formula  space group  case  functional  result
SnSiGe2  I-42d  -2% biaxial strain in the (001) plane  GGA-PBEsol  lattice parameter along the a axis 5.714 angstrom; unit cell dimension c 11.77 angstrom; ρ_calc 5.047 g/cm³; average nearest-neighbor distance 2.450 angstrom; shortest Si–neighbor distance in the first coordination shell 2.396 angstrom; maximum first-shell Si–neighbour separation r_max 2.396 angstrom
Ga3PAs2  No. 8  -  GGA-PBE  lattice parameter along the a axis 6.935 angstrom; b lattice parameter 12.01 angstrom; unit cell dimension c 6.936 angstrom; ρ_calc 4.755 g/cm³; average nearest-neighbor distance 2.426 angstrom; cell angle beta (conventional cell) 109.4 °